Q: What does r2SCAN give for GaInSn2Sr3 in Imm2, #44?
A: The unscreened free-carrier plasma energy ħω_p is 2.42 eV, the smallest principal value of unscreened ħω_p is 1.15 eV, the lowest plasmon energy is 11.23 eV, the onset of interband transitions is 0.40 eV, the solar absorptance of an opaque sample is 56 % and the T_vis of a 10 nm film is 24 %.

Q: What does r²SCAN+rVV10 give for PbTmInCl6 in P-31c (remark: 4f levels left out)?
A: The E_above_hull is 48 meV per atom, the theoretical density is 4.11 g cm⁻³ and the formation energy with SOC is -1.841 eV/atom.

Task: estimate the r²SCAN+U result for MnO6TeZn2 in C2/c, #15.
Answer: average spin moment per Mn atom including induced moments 5 μB

Task: estimate the r2SCAN result for Cu2AgGa2 in Cmmm.
Answer: absorption cross section per unit volume of a small sphere in water from 400 to 700 nm 14 μm²/μm³ and absorption cross section per unit volume of a small sphere in water from 700 to 1350 nm 3.3 μm²/μm³

Q: What does r2SCAN give for InNOZn in Pca2_1, #29?
A: The m_h* (∥ c) is 1.5 m₀, the hole effective mass along the a axis is 1.8 m₀ and the effective hole mass parallel to b is 5.2 m₀.

Q: What does r2SCAN give for As2Mn in Pnnm, #58?
A: The logarithmic volume derivative of the magnetic moment is 1.09 and the K is 66.3 GPa.

Task: estimate the r2SCAN result for FeGaNNi2 in P4/mmm, #123.
Answer: principal component of the electric field gradient at the gallium site 2.35 ×10²¹ V/m², EFG asymmetry (Ga) 0.00, magnitude of C_Q(Ga) 9.71 MHz, maximum gallium nuclear quadrupole resonance (NQR) frequency 4.86 MHz, principal component of the electric field gradient at the nitrogen site -1.09 ×10²¹ V/m² and EFG asymmetry (N) 0.00

Q: What does HSE06 give for C10H9ClO2 in P-1, #2?
A: The calculated direct gap E_g^dir is 3.56 eV and the calculated band gap in the presence of spin-orbit coupling is 3.50 eV.